Calculated properties

CuAlBPN4 (I-4) / r2SCAN / density: 4.56 g/cm³ / energy above competing phases: 132 meV/atom / cohesive energy: 5.31 eV/atom